Computed values

[r2SCAN meta-GGA] Mo4Na3O12Sr in Im-3m: net magnetization = 0.0 μ_B/atom